Calculated properties

* 4H-CSi, V(Si)–Cl(C) pair, 4H polytype, charge +2, spin 3/2, on the hexagonal site of Si and the quasi-cubic site of C, about Cs symmetry, nucleus: C with 4 Si at 1.88 to 1.89 Å, 2.9 Å from the atom with the most spin, mean of 3 alike: DFT-HSE06 (remark: a state with opposed spins is lower; the ground state is unsure) smallest-magnitude principal value of the ¹³C hyperfine tensor 4.30 MHz, middle principal component of the carbon-13 HFC tensor (ordered by magnitude) 4.39 MHz, principal ¹³C hyperfine coupling constant of largest magnitude 9.04 MHz, core-polarization correction to the ¹³C Fermi-contact hyperfine coupling -1.51 MHz